Simulation summary

We ran DFT-PBE on tetragonal intermetallic LiPt6Pd in P4/mmm, no. 123 (-1% strain applied along the [001] axis) and found that its cell parameter a is 3.926 angstrom, its length of lattice vector c is 7.787 angstrom, its density ρ is 17.76 g/cc, its average distance from each atom to its closest neighbor is 2.735 angstrom, its distance from lithium to the closest atom in its first coordination shell is 2.722 angstrom and its longest Li bond length in the first coordination shell is 2.776 angstrom.